First-principles data

Crystal  Symmetry  System  Method  Remark  Result
Pb on Cu sites at the Σ9 (221)[1$\bar{1}$0] STGB in fcc Cu  -  coverage of 1 Pb per 0.39 nm² of grain boundary, strained in tension perpendicular to the boundary at 0 K without Poisson contraction, 80-site bicrystal supercell with a smallest lateral dimension of 5.1 Å and boundaries separated by 12 Å  GGA-PBEsol  not checked against measurements; a rearranged structure's, as it gave way in part first, so it may depend much on the loading steps; usually a few % past an instability  theoretical tensile strength from the maximum of the normal stress–strain curve 14.8 GPa
4H-carborundum  -  Cd substituting for Si (Cd$_{\mathrm{Si}}$), 4H polytype, charge -1, spin 1/2, on the hexagonal site of Si, about C1 symmetry, nucleus: Cd with 4 C at 2.13 to 2.22 Å, part of the defect, 2.22 Å from the atom with the most spin  r2SCAN on HSE06 geometries  -  site spin magnetisation (Voronoi-cell integration) 0.076 electrons
a single Mg adatom on Rh(110)  -  -  transition-state theory on PBEsol  the same calculation in r2SCAN+rVV10 missed its lab check on barriers  hopping rate per path in the second easiest direction at 25 °C 5.6e-08 s⁻¹; hopping rate per path in the second easiest direction at 100 °C 0.00056 s⁻¹; hopping rate per path in the second easiest direction at 250 °C 20 s⁻¹; hopping rate per path in the second easiest direction at 400 °C 6900 s⁻¹
amorphous mixed oxide of indium, gallium and zinc in the atomic proportions 4:1:1  -  In atom (bonded to 4 O at 2.00 to 2.10 Å), quenched structure 7, no defects  r²SCAN  such values missed their lab check, which had only other elements; a learned potential made the glass  ¹¹⁵In nuclear quadrupole coupling constant (C_Q) 201 MHz; quadrupolar asymmetry 0.62
interstitial hydrogen near the interface between amorphous La$_2$O$_3$ and the underlying amorphous SiO$_2$  -  distance to interface 1 = 4.2 Å, in a-SiO$_2$, CN(O) = 1 at q = +1, CN(Si) = 1 at q = -1, E$_F$ - E$_{VBM}$(a-La$_2$O$_3$) = 0, μ referenced to H$_2$ molecules  HSE  one site in one model; not converged with the cell's size; its depth differs with its charge; not checked against measurements  formation energy of the defect with charge q = +1 -2.12 eV
gaseous VO(OiPr)3  -  name: triisopropoxooxovanadium  binary-encounter-Bethe (BEB) theory on G0W0 levels//ωB97X-D3(BJ)  not checked against measurements  total electron-impact ionization cross section at 70 eV 36.4 Å²; total electron-impact ionization cross section at 100 eV 36.1 Å²; total electron-impact ionization cross section at 200 eV 29.4 Å²; total electron-impact ionization cross section at 500 eV 17.7 Å²; total electron-impact ionization cross section at 1000 eV 10.8 Å²
O vacancy in the vicinity of the a-Al$_2$O$_3$/a-HfO$_2$ interface  -  distance to interface 1 = 0.1 Å, in a-Al$_2$O$_3$, nearest neighbors 1 × Al, 2 × Hf  TASK  one site in one model; the defect moves or rebonds away from this site; a lower structure may be missing; the same calculation in HSE06 missed its lab check  +2/-1 CTL referenced to the VBM of amorphous HfO$_2$ 4.59 eV
Si vacancy near the SiO$_2$/relaxed Si$_{0.25}$Ge$_{0.75}$(001) interface  -  1.0 Å into the Si0.25Ge0.75 from interface 1, at a site bonded to 1 Ge + 1 O + 2 Si, Fermi level at the VBM of Si0.25Ge0.75, against Si  r²SCAN  one site in one model; the defect moves or rebonds away from this site; its rebonding leaves an atom further out short of a bond; not converged with the cell's size; not checked against measurements  formation energy of the defect with charge q = -3 4.43 eV
gaseous Ni(Me-amd)Cl  -  Me-amd: N,N'-dimethylacetamidinate  ωB97X-D3(BJ)  -  μ$_{tot}$ 6.58 D
gallium(III) nitride (GaN)  -  Be–Fe complex (Be$_{\mathrm{i}}$–Fe$_{\mathrm{Ga}}$), charge +2, Cs symmetry, local vibrational mode: the 5th highest of 5, in a phonon gap  r²SCAN  its lab check passed, but had no case like this  harmonic vibrational frequency 454 cm-1
zinc-blende GaAs  F-43m  Se on As's site next to interstitial H, charge +1, spin 1/2, about C3v symmetry, nucleus: As with 4 Ga at 2.44 to 2.45 Å, 8.56 Å from the atom with the most spin, mean of 3 alike  r2SCAN on HSE06 geometries  this charge is never the stable one; the isotropic part lacks core polarization; in a test radical the isotropic part was over 25% off the all-electron value  A$_{iso}$(⁷⁵As) 22.7 MHz; b(⁷⁵As) (anisotropic hf term, A∥ = a + 2b) 4.51 MHz
cubic ordered Mg$_{0.25}$Zn$_{0.75}$Se  P$\bar{4}$3m  Be substituting for Mg (Be$_{\mathrm{Mg}}$), chemically ordered alloy, elemental reservoirs (Δμ$_i$ = 0 for all species)  r2SCAN with HSE06 band edges  not checked against measurements  E$_{form}$ (E$_F$ at midgap) 1.16 eV; favoured charge state with the Fermi energy at the middle of the band gap 0.00 e
indium(III) phosphide (InP)  -  interstitial Sb atom (Sb$_{\mathrm{i}}$), in the lowest-lying minimum on its diffusion path  HSE  a rival form or path lies close; the same calculation in r2SCAN missed its lab check  relaxation volume for q = +3, E$_F$ at the VBM 40.5 Å³; Ω$_{rel}$ for q = +3 with E$_F$ at the conduction-band minimum 83.1 Å³
the reaction Ru(cymene)(tmm)* + O* → Ru(cymene)* + CH2C(CH2)CH2O* on Ru(0001) precovered with 5.0 O per nm²  -  1.59 nm² cell, cymene: p-cymene, tmm: trimethylenemethane  harmonic transition-state theory on optB88-vdW//rev-vdW-DF2  the same calculation in rev-vdW-DF2 missed its lab check on clean surfaces' barriers; a lower minimum lies just before the saddle; DFT didn't follow the whole path; may be too fast, as any rise to the separated fragments isn't counted  log₁₀(k$_1$/s⁻¹), forward step, per site with θ = 1 for each adsorbed reactant, T = 200 °C 12.8; log₁₀(k$_1$/s⁻¹), forward step, per site with θ = 1 for each adsorbed reactant, T = 300 °C 12.8; log₁₀(k$_1$/s⁻¹), forward step, per site with θ = 1 for each adsorbed reactant, T = 400 °C 12.9
Cl/Si$_{0.5}$Ge$_{0.5}$(100)-(2×1) with two Cl per dimer, one on each atom  -  surface Cl atom (bonded to Ge, and to Zn of the adsorbate; 0.1 Å above the adsorbate-free surface's top heavy atom) beside reacted ZnEt2 (split into C2H5ClZn (with Cl from the slab, on Cl) and C2H5 (on Ge)), at a coverage of 0.82/nm²  r2SCAN on r2SCAN+rVV10 geometries  one random arrangement of the alloy; other products may be lower  net Bader charge of the chlorine atom in the ground state -0.55 e; net Bader charge of the core-ionized chlorine atom, core-hole charge included 0.04 e
cubic Y2O3  Ia-3  Ca on Y's site next to Ge on Y's site, in its lowest form at each charge  DD-r2SCAN  not checked against measurements  charge-state transition level (2+/+) referenced to the VBM 1.28 eV; dε(+2/+1)/dP, referenced to the VBM -22 meV/GPa; pressure coefficient of E$_C$ − ε(+2/+1) 51 meV/GPa
bromine-modified reconstructed m-HfO$_2$(001), with O replaced by 2 Br (0.9 per 100 Å²)  -  recoil ejection of Br from the surface, 1.06 nm² slab at 0 K, Br launched at 6.328 eV along the outward normal from 0.69 Å below the top atom, 3 bonds to substrate Hf, single run  r2SCAN molecular dynamics  -  displacement of Br along the outward surface normal after 14.59 fs 0.56 Å; displacement of Br along the outward surface normal after 27.07 fs 1.01 Å; displacement of Br along the outward surface normal after 43.81 fs 1.54 Å; displacement of Br along the outward surface normal after 61.81 fs 2.04 Å; displacement of Br along the outward surface normal after 82.81 fs 2.54 Å; displacement of Br along the outward surface normal after 106.81 fs 3.02 Å
[Ce(C$_6$H$_4$O$_2$)$_2$(H$_2$O)$_4$]⁻ anion in water  -  distorted dodecahedral, doublet, ligand bound by 4 phenolic O; ligand, in any protonation state: catecholate  ωB97M-V/SMD//B3LYP-D4 with no outer waters  -  lowest Wiberg bond order from Ce to the ligand's phenolic O 0.40; highest Wiberg bond order from Ce to the ligand's phenolic O 0.60; lowest Ce–O(H2O) WBI 0.17; greatest Ce–O$_w$ Wiberg index among the water ligands 0.23
amorphous In-Ga-Zn oxide (In:Ga:Zn = 2:3:1)  -  O atom (neighbours Ga at 1.85 Å (which has 4 O), In at 2.09 Å (5 O), In at 2.14 Å (4 O); 2.57 Å from the defect) at an O vacancy (charge +2; the missing O was bonded to 3 In; nearest metals In at 2.2 Å, In at 2.4 Å, In at 2.7 Å, Ga at 2.8 Å and Zn at 3.3 Å)  LAK on r2SCAN geometries  such values missed their lab check; a learned potential made the glass  electric quadrupole coupling constant C_Q of the O-17 nucleus 5.85 MHz; quadrupolar asymmetry 0.46
orthorhombic molybdenum hemicarbide (Mo$_2$C)  Pbcn  vacancy-mediated Sc diffusion, substituting for Mo, with an Mo vacancy partner, cell setting a < c < b  optB86b-vdW on r2SCAN geometries  not checked against measurements; activation energies built on it missed their lab check  diffusion barrier along [100] 2.73 eV; upper bound on the migration barrier within the (010) plane 2.75 eV; upper bound on the 3D migration barrier 2.75 eV; peak energy of the highest impurity–vacancy exchange step, measured from the most strongly bound impurity–vacancy pair 2.41 eV
bimolecular gas-phase abstraction step SiCl$_3$ + HfF$_4$ → SiCl$_3$F + HfF$_3$  -  -  PW6B95-D3(BJ)//ωB97X-D3(BJ)  the same calculation in ωB97M-V missed its lab check on transition metals' reaction enthalpies; strong spin-orbit coupling is left out  molar reaction enthalpy Δ$_r$H at T = 298 K 22.0 kJ/mol
hexagonal titanium diboride (TiB$_2$)  P6/mmm  Ge interstitial migration  r²SCAN  not checked against measurements  migration energy in the (001) plane 3.68 eV; upper bound on the 3D migration barrier 3.93 eV; ΔE (true interstitial − most stable form, on a host atom's site) 2.90 eV; E$_m$ for the direct interstitial mechanism, solute never residing on a host site 0.78 eV
gaseous MgCp(CF3)  -  name: (cyclopentadienyl)(trifluoromethyl)magnesium  ωB97X-D3(BJ)  -  charge on the Mg atom from Hirshfeld population analysis (HPA) 0.58 e; Cp ligand charge (Hirshfeld) -0.17 e; net Hirshfeld charge on the CF3 ligand -0.41 e
bare MgO(100) slab  -  one impact of a neutral 15 eV Ar atom, incident along the normal, aimed at a point 0.1 Å from the middle of the widest gap between the top atoms, on a line that passes 1.40 Å from O at the top and 1.45 Å from Mg at the top, slab at 0 K, depths below the host's highest atom, negative above it  r2SCAN molecular dynamics  one trajectory, not a mean  instantaneous separation r between the projectile and its nearest neighbour at 74 fs 2.48 Å; instantaneous separation r between the projectile and its nearest neighbour at 107 fs 2.44 Å; instantaneous separation r between the projectile and its nearest neighbour at 125 fs 2.59 Å; instantaneous separation r between the projectile and its nearest neighbour at 138.7 fs 3.04 Å; instantaneous separation r between the projectile and its nearest neighbour at 151.8 fs 3.63 Å; instantaneous separation r between the projectile and its nearest neighbour at 164.9 fs 4.28 Å